PBE predicts that Ru3Rh (space group P-6m2) has a density of states within about 0.2 eV of the Fermi level of 0.844 states/eV per atom and a mean Fermi velocity of 5.407 10⁵ m/s.